Q: What does r2SCANh give for Y₄BiTa₁₁O₃₆ (P1̄, triclinic)?
A: The E_form is -3.2 eV per atom.